First-principles data

Calculations on beta-gallium oxide in C2/m (under 15 GPa) with r²SCAN yield a mean lattice thermal conductivity at 300 K of 24.29 W/(m K) and a mean lattice thermal conductivity at 300 K with a single isotope of each element of 24.65 W/(m K). When Ga2O3 (β, C2/m) at ambient pressure is measured, the thermal conductivity is 21 W/(m K).